Simulation summary

AlN, Y–Mg complex (Y_Al–Mg_Al), in its lowest form at each charge by DD-r²SCAN (remark: not checked against measurements) => minimum principal component of the elastic dipole tensor, charge state -1, Fermi level at the valence band maximum (positive for expansion) 11.0 eV, intermediate principal value of the elastic dipole tensor (positive = expansive) for charge state -1, Fermi level at the VBM 30.8 eV, largest eigenvalue of the defect force-dipole tensor at charge -1, with the Fermi level at the valence band edge (positive when the defect expands the lattice) 32.1 eV
SiCl4* dissociation into SiCl3* and Cl* on Si-terminated Mo3Si(110) with 8.9 preadsorbed C atoms per nm², 1.35 nm² cell by harmonic transition-state theory on RPBE//rev-vdW-DF2 (remark: the surface itself rearranges; may include a further rebuilding of the surface; a lower path may have been missed; the reactant is unbound in this method, so this means little) => log10 of the rate constant of the forward reaction in s⁻¹ at 200 °C 3.2, log10 of the rate constant of the forward reaction in s⁻¹ at 300 °C 4.8, log10 of the rate constant of the forward reaction in s⁻¹ at 400 °C 5.9
Ir [Fm-3m], Rh diffusion by exchange with a vacancy, on Ir's site, paired with a vacancy of Ir by PBEsol on r²SCAN geometries (remark: not checked against measurements) => migration barrier in all three dimensions 2.78 eV, peak energy of the highest impurity–vacancy exchange step, measured from the most strongly bound impurity–vacancy pair 2.43 eV, solute–vacancy binding energy (positive = attractive) 0.00 eV
TiN/Al0.67Sc0.33N/TiN stack in short circuit ((0001)-oriented wurtzite film, Ti-terminated (111) electrodes), 8 cation planes thick, ordered alloy with zigzag chains of the rarer cation, rock-salt TiN strained to fit the film, single domain, with Mg in place of all the outermost cations at its top interface, polarized away from the top interface, planes counted from the interface that the polarization points away from by r²SCAN+rVV10 (remark: not checked against measurements; the electrode is strained by up to 5.6%) => layer-resolved density of states at EF for cation layer 1 0.011 per eV per cation, layer-resolved density of states at EF for cation layer 2 0.0012 per eV per cation, layer-resolved density of states at EF for cation layer 3 0.00026 per eV per cation, layer-resolved density of states at EF for cation layer 4 6.2e-05 per eV per cation, layer-resolved density of states at EF for cation layer 5 0.00022 per eV per cation, layer-resolved density of states at EF for cation layer 6 0.0011 per eV per cation
Ru(0001) surface reaction Ru(cymene)(chd)* → Ru(cyclo[C(C(CH3)2)CHCHC(CH3)CHCH])(chd)* + H* in the presence of 5.7 CO per nm², 1.59 nm² cell, chd: 1,3-cyclohexadiene, cymene: p-cymene by harmonic transition-state theory on RPBE//rev-vdW-DF2 (remark: may be too fast, as any rise to the separated fragments isn't counted; the reactant is unbound in this method, so this means little) => log10 of the rate constant of the forward reaction in s⁻¹ at 200 °C 3.9, log10 of the rate constant of the forward reaction in s⁻¹ at 300 °C 5.5, log10 of the rate constant of the forward reaction in s⁻¹ at 400 °C 6.7
hydroxylated monoclinic HfO2 (001) facet with 7.6 μ-OH groups per nm², surface O atom (bonded to H and 2 Hf, and to Zr of the adsorbate; level with the adsorbate-free surface's top heavy atom) beside the adsorbed product of the step O-H* + ZrCp(NMe2)3 → O-Zr(C5H5)(NMe2)2* + HNMe2, coverage 0.95 per nm² by r²SCAN+rVV10 (remark: the product may have lower forms) => d_O-H 0.96 angstrom, shortest O–Hf bond length 2.18 angstrom, d_max(O–Hf) 2.23 angstrom, interatomic distance of the O-Zr bond (substrate to adsorbate) 2.20 angstrom
H interstitial in low-density amorphous InGaZnO4 (5.53 g/cm³), 168-atom sample no. 8 by DD-PBE0 + transition-state theory with r²SCAN prefactors (remark: a learned potential made the glass; the activation energy is too high, to judge by measurements) => log D (base 10, D in cm²/s) at 100 °C with EF pinned at the CBM and trapping in the -1 charge state -22.3, log D (base 10, D in cm²/s) at 200 °C with EF pinned at the CBM and trapping in the -1 charge state -17.8, log D (base 10, D in cm²/s) at 300 °C with EF pinned at the CBM and trapping in the -1 charge state -14.8, log D (base 10, D in cm²/s) at 400 °C with EF pinned at the CBM and trapping in the -1 charge state -12.7
gaseous HfH(NMe2), name: (dimethylamido)hydridohafnium by binary-encounter-Bethe (BEB) theory on G0W0 levels//ωB97X-D3(BJ) (remark: not checked against measurements; the spin-orbit correction may lower a closed shell slightly too much) => Maxwellian EII rate coefficient at kT_e = 2 eV 2.4e-15 m³/s, Maxwellian EII rate coefficient at kT_e = 3 eV 1e-14 m³/s, Maxwellian EII rate coefficient at kT_e = 5 eV 4e-14 m³/s, Maxwellian EII rate coefficient at kT_e = 10 eV 1.5e-13 m³/s
tungsten on the indium site near the interface of a-HfO2 on a-In3GaZn2O8, 0.7 Å into the amorphous In3GaZn2O8 from interface 2, at a site bonded to 6 O by TASK (remark: one site in one model; one charge is only metastable; includes a wider rearrangement of the stack; not converged with the cell's size) => (+3/+2) charge transition level above the VBM of amorphous In3GaZn2O8 3.29 eV
α-Al2O3 [R-3c], Pt on Al's site, net spin 1 μB at charge -4 and 0 μB at charge -5 by HISS (remark: it has rearranged away from the named sites; one charge is never the lowest (negative U); the same atoms are lower as another defect; an unsure charge correction; one vibration describes it poorly; such barriers missed their lab check, and real ones can be far lower) => height of the crossing point above the initial-state minimum in the configuration coordinate diagram, electron capture at q = -4 0.09 eV, Marcus barrier for conduction-band electron capture by the -4 charge state 0.00 eV
NH adsorbed on Mo(321) precovered with 14.4 NH per nm², 1.11 nm² cell by rev-vdW-DF2 (remark: this method missed its lab check on clean surfaces; the search may have missed a lower arrangement of the layer) => ΔEf [NH3(g)/H2(g) reference] -0.44 eV, adsorption energy relative to that on the clean surface (positive = destabilized) 0.92 eV
threefold-coordinated Ge with two Si and one Ge neighbours and an unpaired dangling bond, near SiO2 on relaxed Si0.5Ge0.5(001), 0.5 Å into the Si0.5Ge0.5 from interface 2, total charge 0, reaction: Ge-H → H in one of that atom's back bonds by RPBE + transition-state theory with a kT/h prefactor (remark: one path at one site in one model; the same calculation in HSE06 missed its lab check) => log10 kf (kf in s⁻¹, ZPE-corrected) at 125 °C -2.8, log10 kf (kf in s⁻¹, ZPE-corrected) at 400 °C 3.9
rutile GeO2, Cd replacing Ge, in its lowest form at each charge by HSE06 (remark: not checked against measurements) => minimum principal component of the elastic dipole tensor, charge state -2, Fermi level at the valence band maximum (positive for expansion) 16.5 eV, intermediate principal value of the elastic dipole tensor (positive = expansive) for charge state -2, Fermi level at the VBM 30.5 eV, largest eigenvalue of the defect force-dipole tensor at charge -2, with the Fermi level at the valence band edge (positive when the defect expands the lattice) 31.2 eV
monoclinic ZrO2, Os replacing Zr, charge -1, spin 1/2, about C1 symmetry, nucleus: Zr with 7 O at 2.04 to 2.29 Å, 3.34 Å from the atom with the most spin by HSE06 (remark: hardly checked against measurements for such a metal; the isotropic part lacks core polarization) => Zr-91 spin-dipolar hyperfine constant A_dip (A∥ = A_iso + 2A_dip) -0.69 MHz
zinc-blende Si0.5Ge0.5 [F-43m], Pt replacing Si, an ordered alloy, charge +1, spin 1/2, about C3v symmetry, nucleus: Ge with 4 Si at 2.40 Å, 6.01 Å from the atom with the most spin, mean of 3 alike by PBEsol on HSE06 geometries (remark: sensitive to the k-mesh; the isotropic part lacks core polarization) => isotropic ⁷³Ge hyperfine constant -7.25 MHz, ⁷³Ge anisotropic hf coupling A_aniso (A∥ = A_iso + 2A_aniso) -1.64 MHz
first transition state in In2O3 etching by aqueous HF with H3O⁺, modeled as In-O bond breaking in the InCl2(H2O)-OIn(OH)2(H2O) cluster, 3 further explicit waters, etchant at 1 mol/L, its parts already together, a path on which the metal first binds the new group; at this point: In-F forms by ωB97M-V/SMD//B3LYP-D4 => Wiberg bond index (WBI) for the In-O bond to the departing group 0.41, IAO atomic charge at the In centre 1.34 e, charge of the departing O atom in the intrinsic atomic orbital basis -0.89 e, bond order (Wiberg) of the nascent In–F bond 0.09